According to ωB97M-V//r2SCAN+rVV10, the reaction O-H* + SiMe3(OEt) → O-SiMe3* + EtOH (first ligand exchange) on amorphous SiO2 with 4.1 OH/nm² (in-plane supercell area 1.45 nm²) (remark: not checked against measurements; one patch of a glass that a learned potential made) has an adsorption energy before reaction, E(adsorbed) − E(separated) of -1.04 eV, an energy of reaction between isolated reactants and isolated products of -0.49 eV, a pre-desorption reaction energy, from separated reactants to adsorbed products of -1.16 eV and a ΔE_des of the gaseous product of 0.67 eV.
At the rev-vdW-DF2//r2SCAN+rVV10 level, the reaction SiH2Cl2(g) → SiHCl2* + H* (dissociative adsorption) at the two atoms of one dimer (bare Si and bare Si) on clean Si(001)-2×1, strained by −3.0% in its plane (2.22 nm² cell) (remark: not checked against measurements) shows an adsorption energy before reaction, E(adsorbed) − E(separated) of -0.46 eV and an energy of the product relative to the separated reactants of -2.13 eV.